Calculated properties

We ran r2SCAN meta-GGA on Lu2O2(O2) [C2/m] and found that its rms atomic displacement of lutetium per Cartesian direction at 0 K is 0.028 angstrom and its rms atomic displacement of oxygen per Cartesian direction at 0 K is 0.053 angstrom.
When YInSe3 [P3m1, #156] (at 600 K) is calculated with r2SCAN+rVV10, the κL along a is 3.6 W m-1 K-1, the b-axis lattice thermal conductivity is 3.6 W m-1 K-1 and the κL,c is 0.64 W m-1 K-1.